Compound	Case	Functional	Remark	Result
Hf2Si2O5N2 (amorphous)	reaction Si-N + H2 → Si-H + H-N of one molecule with one Si-N bond, one site selected as typical, initial bond length 1.69 Å, attacked Si linked to 2 O and 2 N, leaving-group N to 3 Si at 120° and 151° to the bond being broken	PBE0-D3(BJ) on r²SCAN+rVV10 geometries	a learned potential made the glass	computed E_g (Γ point, unreacted cell without the molecule) 4.85 eV; computed Γ-point electronic gap of the cell in the initial state (molecule in place, not yet reacted) 4.85 eV
amorphous Si40O40N18C10H14 cell representing SiOCN with 11 at.% H	reaction Si-O + HBr → Si-Br + H-O of one molecule with one Si-O bond, representative scissile bond of 1.62 Å, attacked Si center bearing 3 O and 1 N, departing O 2-fold coordinated by Si with a bond angle of 120°	PBE0-D3(BJ) on r²SCAN+rVV10 geometries	the glass is a bond-switching model; the attacked bond doesn't fully break	computed Γ-point band gap of the product supercell 6.09 eV
silicon-rich hydrogenated amorphous silicon nitride (SiN:H) with 13% H (modelled as Si52N56H16)	reaction Si-H + HBr → Si-Br + H2 of one molecule with one Si-H bond, at one 1.48 Å bond picked as typical, with the attacked Si bonded to 1 H, 2 N and 1 Si, and the leaving H to 1 Si	PBE0-D3(BJ) on r²SCAN+rVV10 geometries	the glass is a bond-switching model	computed E_g (Γ point, unreacted cell without the molecule) 4.09 eV; computed Γ-point band gap of the product supercell 4.09 eV
Na2Si2O5 (amorphous)	reaction Na-O + H2 → Na-H + H-O of one molecule with one Na-O bond, at a representative 2.24 Å Na–O bond, with the attacked Na coordinated by 5 O, and the leaving O by 1 Si and 3 Na at 86°, 116° and 120° to that bond	PBE0-D3(BJ) on r²SCAN+rVV10 geometries	a learned potential made the glass; the attacked bond doesn't fully break	computed transition-state band gap at Γ 5.96 eV; computed Γ-point band gap of the product supercell 4.98 eV